Calculated properties

Task: estimate the DFT-LDA result for Zr₂VTe₆ in C2/m, monoclinic.
Answer: N(E) within ~0.2 eV of EF 0.683 states/eV per atom, spin polarization near the Fermi level 66.49 % and largest local spin magnetic moment μ_spin 1.674 Bohr magnetons

Task: estimate the rMS-RPBEl result for Ti2Ir9Ni in P4/mmm.
Answer: N(E) within ~0.4 eV of EF 0.929 states/eV per atom

Task: estimate the r²SCAN+rVV10 result for a (110)-oriented NbNi₂Al surface in P4/mmm, tetragonal (5.9 Å film).
Answer: work function φ 4.5 eV

Task: estimate the mBEEF result for a (100)-oriented YbMn₂Ge₂ surface in I4/mmm, tetragonal (7.8 Å film) (remark: doubtful: it includes the strain energy of another functional's geometry).
Answer: surface energy γ 1.5 J m⁻²

Task: estimate the BEEF-vdW result for neutral antisite Al on the Ga sublattice (next to 4 Sb) in ordered Ga₀.₈Al₀.₂As₀.₄Sb₀.₆ in Cm, monoclinic (30-atom cell, from the pure elements) (remark: doubtful: it includes the strain energy of another functional's geometry).
Answer: E_f 0.0 eV

Task: estimate the r²SCAN result for Li-site Ni in a sheet of LiH₂N (8.33% Ni) (remark: doubtful).
Answer: VBM depth below vacuum 3.9 eV

Task: estimate the rev-vdW-DF2 result for Sn-site Lu (3-fold site) in tritin tetroxide (Sn₃O₄) in P2₁/c, monoclinic (1 in 12).
Answer: substitution energy -2.4 eV

Q: What does GGA-PBEsol give for neutral antisite Te on the Cd sublattice (site 2 of 2) in BeCd₂Zn₅Te₈ in R3m, rhombohedral (48-atom cell) (remark: doubtful)?
A: The computed width of the largest electronic gap close to EF is 0.342 eV.